PrSi in Pnma, No. 62 by a calculation of the electrons' pair interaction (RPA screening on LDA's bands, with Morel-Anderson retardation) → renormalised Coulomb pseudopotential (phonon energy 25 meV) 0.13